{"formula": "Pd₃Se₄(010) surface", "sg": "Cmcm", "xc": "r2SCAN meta-GGA", "surface energy σ [J/m^2]": 0.03}